[PBEsol on HSE06 geometries] MgO, Na replacing Mg next to B replacing Mg, charge +1, spin 1/2, about C1 symmetry, nucleus: Mg with 6 O at 2.02 to 2.15 Å, 2.02 Å from the atom with the most spin (remark: the isotropic part lacks core polarization): isotropic hyperfine constant a(²⁵Mg) = 2.50 MHz, b(²⁵Mg) = (A∥ − a)/2 = -0.19 MHz
[PBEsol on HSE06 geometries] rutile (TiO2), O vacancy defect next to Mg replacing Ti, charge -1, spin 1/2, about C1 symmetry, nucleus: Mg with 5 O at 1.95 to 2.04 Å, part of the defect, 3.38 Å from the atom with the most spin (remark: the isotropic part lacks core polarization): isotropic hyperfine constant a(²⁵Mg) = -0.01 MHz, b(²⁵Mg) = (A∥ − a)/2 = -0.05 MHz
[PBEsol on HSE06 geometries] monoclinic HfO2 [No. 14], Cu interstitial defect next to Mg replacing Hf, charge +2, spin 1/2, about C1 symmetry, nucleus: Mg with 7 O at 2.02 to 2.44 Å and 1 Cu at 2.49 Å, part of the defect, 2.15 Å from the atom with the most spin (remark: the isotropic part lacks core polarization): isotropic hyperfine constant a(²⁵Mg) = 1.87 MHz, b(²⁵Mg) = (A∥ − a)/2 = -0.24 MHz
[PBEsol on HSE06 geometries] monoclinic Ga2O3, Mg replacing Ga next to F replacing O, charge +1, spin 1/2, on the O site with 3 Ga at a mean 1.91 Å and the Ga site with 6 O at a mean 2.00 Å, about C1 symmetry, nucleus: Mg with 5 O at 1.96 to 2.13 Å and 1 F at 2.11 Å, part of the defect, 2.13 Å from the atom with the most spin (remark: the isotropic part lacks core polarization): isotropic hyperfine constant a(²⁵Mg) = 1.93 MHz, b(²⁵Mg) = (A∥ − a)/2 = -0.15 MHz